Simulation summary

Formula	Symmetry	Method	Remark	Net moment [μB/atom]
Pr3Hg8	R-3m	r²SCAN	4f moments left out	0.00
CuZn2GaS4	I-42m	r2SCANh	-	0.00